{"compound": "Sc3Fe2Ge4", "space_group": "P-1", "method": "r2SCAN meta-GGA", "C45 [GPa]": -0.3, "C46 [GPa]": 3.8, "C56 [GPa]": 9.8}
{"compound": "C5H5N2NaO4", "space_group": "P-1", "method": "r²SCAN+rVV10", "C45 [GPa]": 5.7, "C46 [GPa]": 0.5, "C56 [GPa]": -1.0}